{"formula": "methylated amorphous SiO2 (a model of SiOCH), with 2.8 Si-CH3 and 1.4 OH per nm², carrying the product of O-H* + CoCp(CO)2 → O-Co(CO)2* + CpH", "case": "H2 adsorbed, 1.45 nm² cell", "xc": "transition-state theory on ωB97M-V//r2SCAN+rVV10", "remark": "not checked against measurements; a structure isn't fully relaxed; one patch of a glass that a learned potential made; the slab may have a lower form", "log10 of the rate constant of molecular desorption in s⁻¹ (150 °C)": 12.5, "log10 of the rate constant of molecular desorption in s⁻¹ (250 °C)": 12.9}